- the gas-phase ion-pair formation e⁻ + PH2(iPr) → PH2⁻ + iPr⁺ + e⁻: r2SCAN-D4//ωB97X-D3(BJ) (remark: not checked against measurements) thermochemical threshold energy at 0 K 8.80 eV
- Co (cobalt) (Fm-3m, No. 225), substrate-free layer, 2.2 nm thick, parallel to the (111) plane, 11 atomic layers, 300 K, current along [1-21]: PBEsol (remark: not checked against measurements) ballistic conductance per width 36.3 G₀/nm, ballistic conductance per cross-sectional area 1.28 ×10¹⁵ S/m², ratio to the bulk's ballistic conductance per area 0.763, ratio to the bulk's conductivity (at the same constant relaxation time) 0.778, share of the ballistic conductance in the majority spin channel 38 %
- beta-silicon nitride, carbon-on-silicon substitution adjacent to hydrogen in an interstitial position, net spin 0 μB at charge +1 and 1 μB at charge 0: DD-r2SCAN (remark: one charge is never the lowest (negative U); such values missed their lab check) relaxation energy (charge +1, from the geometry of charge 0) 1.33 eV, relaxation energy (charge 0, from the geometry of charge +1) 1.07 eV
- CH3I adsorbed on Rh(111): r2SCAN+rVV10//rev-vdW-DF2 (remark: the same calculation in rev-vdW-DF2 missed its lab check; the slab's lower magnetic state isn't used) adsorption energy (negative if bound) -1.40 eV, formation energy (against CH4(g), HI(g) and H2(g)) -0.67 eV
- breaking of the Si-N bond in a cluster model of SiBN, Si(NH2)3-NHBH2, on reaction with OH⁻ in the aqueous phase, 3 further explicit waters, etchant at 1 mol/L, associative path: DLPNO-CCSD(T)/CBS//B3LYP-D4 plus ωB97M-V/SMD solvation (remark: this method missed its lab check; the change with temperature is unreliable; ωB97M-V's Si-N barriers are far below those from measured etch rates) log10 of the Eyring rate per bond in s⁻¹ (80 °C, 1 mol/L of etchant) 0.4
- Si (Fd-3m), B on Si's site at the 90° Shockley partial, Burgers vector 1/6⟨112⟩, line along ⟨110⟩, glide plane (111), core structure: glide set, with the double-period reconstruction, one defect per 15.4 Å of line: r2SCAN distance from B to its nearest atom (in the bulk, charge -1) 2.08 Å, Löwdin charge of B (in the bulk, charge -1) -0.76 e
- amorphous SiO2 with 4.1 OH per nm², reaction O-H* + Hf(MeCp)2Me2 → O-Hf(MeCp)2Me* + CH4 (Hf(MeCp)2Me2 = dimethylbis(methylcyclopentadienyl)hafnium) at a full inhibitor layer of (dimethylamino)trimethylsilane (bound by SiMe3(NMe2) + H* → SiC3H9* + C2H7N; 2.8 per nm²), 1.45 nm² cell, gas at 10 Pa: transition-state theory on HSE06-D3(BJ)//r2SCAN+rVV10 (remark: not checked against measurements; from a constrained structure, not a true saddle; one patch of a glass that a learned potential made; the slab has a lower form; with estimated vibrations) Arrhenius activation energy of the reaction from the adsorbed state (250 °C) 2.43 eV, log10 of the rate constant of the reaction from the adsorbed state in s⁻¹ (250 °C) -11.2, log10 of the reaction probability per collision (250 °C) -23.7
- polar orthorhombic Hf0.5Zr0.5O2 (space group 29) with a cation-site Si fraction of 9.38%, stress-free, one quasi-random Zr15Hf14Si3O64 cell: LDA mean static permittivity (at fixed strain) 25.6, static permittivity along the long axis a (at fixed strain) 20.6, static permittivity along b (at fixed strain) 26.9, static permittivity along the polar axis c (at fixed strain) 29.2
- wurtzite zinc oxide (P63mc, No. 186), gallium-on-zinc substitution adjacent to a zinc vacancy, charge 0, spin 1/2, about C1 symmetry, nucleus: Zn with 4 O at 1.92 to 2.01 Å, 2.01 Å from the atom with the most spin: DD-PBE0 on HSE06 geometries quadrupole coupling eQVzz/h of ⁶⁷Zn 16.7 MHz, net spin on the atom (in its Voronoi cell) 0.009 electrons
- CH3NCH2* decomposition to CH3NCH* + H* over Mo/N-terminated β-Mo2N(001): rev-vdW-DF2 (remark: not checked against measurements) reaction energy (each species adsorbed separately) -0.07 eV
- the gas-phase dissociative electron attachment e⁻ + Al(NEt2)3 → Al(NEt2)2⁻ + NEt2: PBE0-D3(BJ)//ωB97X-D3(BJ) (remark: not checked against measurements) thermochemical threshold energy at 0 K 2.63 eV
- the aqueous conversion of [InBr(H2O)5]²⁺ (octahedral, singlet) to [InBr(H2O)6]²⁺ (pentagonal bipyramidal, singlet), balanced by liquid water: ωB97M-V/SMD//B3LYP-D4 with no outer waters (remark: not checked against measurements) standard Gibbs energy change at 25 °C 16.6 kJ/mol
- gaseous Fe(C4H6)(CO)3 (C4H6 has SMILES C=CC=C), from the crystal with space group P212121: rev-vdW-DF2 dipole moment 3.01 D, lowest harmonic wavenumber 67 cm-1, mean Fe-C bond length 1.949 Å
- an adlayer of OH on Ir(211), 1.09 nm² cell: RPBE//rev-vdW-DF2 mean formation energy per adsorbate (0.9 per nm², against H2O(g) and H2(g)) -0.29 eV, mean formation energy per adsorbate (3.7 per nm², against H2O(g) and H2(g)) -0.13 eV, mean formation energy per adsorbate (5.5 per nm², against H2O(g) and H2(g)) -0.08 eV, mean formation energy per adsorbate (12.8 per nm², against H2O(g) and H2(g)) 0.28 eV, mean formation energy per adsorbate (14.6 per nm², against H2O(g) and H2(g)) 0.42 eV, mean formation energy per adsorbate (16.4 per nm², against H2O(g) and H2(g)) 0.54 eV
- gas-phase reaction CH2F2 → CHF + HF: r2SCAN-D4//PBE0-D3(BJ) (remark: the same calculation in ωB97M-V missed its lab check on main-group barriers; the saddle lies below the separated products) activation enthalpy at 298 K (one step) 312.2 kJ/mol
- amorphous In-Ga oxide (In:Ga = 2:1), O atom (bonded to 3 In and 1 Ga; 2.69 Å from the defect) at an O vacancy (charge +2; the missing O was bonded to 1 In and 2 Ga; nearest metals Ga at 2.3 Å, Ga at 2.4 Å, In at 2.4 Å, Ga at 3.1 Å and Ga at 3.1 Å): LAK on r2SCAN geometries (remark: such values missed their lab check; a learned potential made the glass; the structure isn't a minimum in HSE06; includes a lasting rearrangement of the glass; the sign means little, as η is near 1) quadrupole coupling C_Q of ¹⁷O -2.99 MHz
- reaction Ru(EtCp)(dmpd)(g) + 2 (CH3)3CNH2(g) → Ru(s) + 10 C2H4(g) + 2 HCN(g), dmpd: 2,4-dimethylpentadienyl: CCSD(T) with measured sublimation enthalpies reaction enthalpy at 298 K 9.33 eV
- In2Se3 monolayer (α-In2Se3 type), at +4% biaxial strain, in a form that is polar, but stacked as AbBaC, on the polar form's lattice: r2SCAN+rVV10 (remark: not checked against measurements) energy relative to the polar form 3.38 meV per 5-atom cell
- amorphous InGaZnO4 with a low mass density of 5.24 g cm⁻³, O atom (bonded to 2 Ga and 2 Zn at 1.86 to 2.27 Å), defect-free, quenched sample 7: r2SCAN with semicore states (remark: such values missed their lab check; a learned potential made the glass) quadrupole coupling C_Q of ¹⁷O 3.12 MHz
- Cu native-oxide surrogate, Cu2O(100) with 5.6 bridging OH per square nanometer, reaction Hf(NMe2)4 → Hf(NMe2)3* + NMe2* (Hf(NMe2)4 = tetrakis(dimethylamido)hafnium) at a full inhibitor layer of acetic acid (bound by AcOH + OH* → C2H3O2* + H2O; 5.6 per nm²), 1.43 nm² cell, gas at 10 Pa: transition-state theory on r2SCAN+rVV10 (remark: not checked against measurements; a surface atom is drawn up, over an unknown barrier; from a constrained structure, not a true saddle; in the adsorbed product the ligand only bridges to the surface; its electronic state is in doubt; the product can fall back, so it assumes a further step that takes 1 s; with estimated vibrations) log10 of the net rate per site in s⁻¹, ignoring competing reactions (150 °C) -29.1, log10 of the net rate per site in s⁻¹, ignoring competing reactions (250 °C) -27.2, log10 of the net rate per site in s⁻¹, ignoring competing reactions (350 °C) -26.0
- gas-phase reaction ZrHCl3 → ZrHCl2 + Cl: a collision-limit estimate on ωB97M-V//PBE0-D3(BJ) (remark: not checked against measurements) log10 of an upper bound on the high-pressure rate constant in s⁻¹ (200 °C) -37.2, log10 of an upper bound on the high-pressure rate constant in s⁻¹ (300 °C) -27.7, log10 of an upper bound on the high-pressure rate constant in s⁻¹ (400 °C) -21.0
- dissociation of adsorbed CH into C* and H* on Cu(111): rev-vdW-DF2 (remark: this method missed its lab check) activation barrier from the adsorbed reactant 1.87 eV
- gaseous InH3(NH2Me): PBE0-D3(BJ) In-H distance (centre to ligand) 1.739 Å, In-N distance (centre to ligand) 2.373 Å, intrinsic atomic orbital charge on the central In 0.40 e, Bader charge on the central In 1.12 e
- bare RuAl(110), Ta atom (in C8H24N4Ta; bonded to 4 N, and to 2 Ru and 2 Al of the surface) of reacted Ta(NMe2)5 (split into C8H24N4Ta (on Al and Ru), C2H5N (on Al and Ru) and H (on Ru)), coverage 1.00 per nm²: RPBE ΔSCF on r2SCAN+rVV10 geometries (remark: its lab check passed, but had no case like this; its calibration, in a metal, may not carry over; other products may be lower; less sure for a transition metal in a compound) core-level Ta 4f7/2 binding energy (from the Fermi level, calibrated to one measured line) 23.73 eV
- [Co(NO3)(H2O)5]2+ in water, octahedral, singlet, ligand bound by 1 O; ligand, in any protonation state: nitrate: ωB97M-V/SMD//B3LYP-D4 with no outer waters Wiberg bond order from Co to the ligand's O 0.41, lowest Wiberg bond order from Co to water 0.34, highest Wiberg bond order from Co to water 0.39
- aqueous oxidation of the Si-Si bond of Si(SiH3)(NH2)(OH)-SiH3 (a cluster model of silicon with nitrogen) by peracetic acid, 3 further explicit waters, etchant at 1 mol/L, multistep oxidation: LC-ωPBE-D3(BJ)/SMD//B3LYP-D4 (remark: this method missed its lab check; the change with temperature is unreliable) log10 of the Eyring rate per bond in s⁻¹ (80 °C, 1 mol/L of etchant) 4.4
- OH-terminated amorphous TiO2 (4.1 OH nm⁻²), tetrakis(dimethylamido)titanium adsorbed, 1.46 nm² cell: ωB97M-V//r2SCAN+rVV10 (remark: not checked against measurements; one patch of a glass that a learned potential made) molecular adsorption energy (negative if bound) -1.97 eV
- sp²-hybridized amorphous BN, reaction B-N + H2 → B-H + H-N of one molecule with one B-N bond, at one 1.51 Å bond picked for a low transition state and for a low product, with the attacked B bonded to 3 N, and the leaving N to 3 B at angles of 105° and 135° to the bond, in the product: r2SCAN+rVV10 (remark: the glass is a bond-switching model) distance from the attacked B to the leaving N 3.41 Å, distance from the attacked B to the molecule's attacking H 1.19 Å, distance from the molecule's attacking H to the transferred H 4.10 Å, distance from the leaving N to the transferred H 1.01 Å
- breaking of the Ga-O bond in a cluster model of Ga2O3, GaF2(H2O)-OGa(OH)2(H2O), on reaction with OH⁻ in the aqueous phase, 3 further explicit waters, etchant at 1 mol/L, hydrolysis: r2SCAN-D4/SMD//B3LYP-D4 (remark: this method missed its lab check; the metal has fewer neighbors than in many solids, so may react far more easily than its film; the metal may hold too few waters; ωB97M-V's barriers on metals are below measured ones; forms with a further bridge, which can be much lower, were left out) Gibbs energy barrier at 25 °C (largest rise from the reactants or any minimum reached first) 28.9 kJ/mol, log10 of the Eyring rate per bond in s⁻¹ (25 °C, 1 mol/L of etchant) 7.7
- SrTiO3 (perovskite, 4 f.u. cell, 1 La in place of Sr, 1 Al in place of Ti), lowest arrangement found, (111) film clamped to the lattice of SrRuO3, space group P1, pseudocubic axes a ≤ b ≤ c: r2SCAN+rVV10 (remark: not checked against measurements; for one orientation of the dopants) lattice constant a 3.879 Å, lattice constant b 3.880 Å, lattice constant c 3.898 Å, volume per formula unit 58.65 Å³, mean bond angle at the anions that join octahedra 170.9 degrees, largest deviation of a cell angle from 90° 0.9 degrees
- monoclinic hafnium oxide, indium-on-hafnium substitution, charge -1, no free-carrier scattering, 1e20 defects/cm³: PBEsol (partly with r2SCAN force constants) + T-matrix and Boltzmann transport (remark: the same calculation in r2SCAN missed its lab check on dopants that give free carriers; the defect's scattering is probably a little low; the host's anharmonic force constants fit less well than usual) mean phonon-defect scattering rate from the force-constant change alone (1.5 THz) 1.2 ns⁻¹, mean phonon-defect scattering rate from the force-constant change alone (2 THz) 4.4 ns⁻¹, mean phonon-defect scattering rate from the force-constant change alone (3 THz) 21 ns⁻¹, mean phonon-defect scattering rate from the force-constant change alone (4 THz) 24 ns⁻¹, mean phonon-defect scattering rate from the force-constant change alone (6 THz) 35 ns⁻¹, mean phonon-defect scattering rate from the force-constant change alone (8 THz) 46 ns⁻¹
- Sn solute at the Σ9 (114)[1-10] STGB in bcc Mo, substituting for Mo, 1.19 solute atoms per nm²: PBEsol + Landauer transport (remark: the same calculation in r2SCAN missed its lab check on pure metals' clean boundaries; may not be converged) specific resistance added to the clean boundary's 0.015 fΩ m², specific resistance 0.854 fΩ m², mean electron reflection probability 52.0 %, Landauer conductance per area 0.6091 ×10¹⁵ S/m²